Calculations on a Zn atom (bonded to 4 O at 1.89 to 2.03 Å) in a-InZnO (In:Zn = 1:3) (pristine, quenched model 2) with r2SCAN (remark: such values missed their lab check; a learned potential made the glass) yield a C_Q (e²qQ/h) of ⁶⁷Zn of 17.9 MHz and an EFG tensor asymmetry of 0.67.

With r2SCAN, we obtain for a Zn atom (bonded to 4 O and 1 H; to 5 O without the defect; 1.74 Å from the defect) at interstitial H (charge -1; as H on metal; nearest metals Zn at 1.6 Å, Zn at 1.7 Å, In at 3.0 Å, Zn at 3.3 Å and In at 3.4 Å) in amorphous In-Zn oxide (In:Zn = 2:1) (remark: such values missed their lab check; a learned potential made the glass; usually not the lowest form at this charge) a C_Q (e²qQ/h) of ⁶⁷Zn of 12.5 MHz and an EFG tensor asymmetry of 0.24.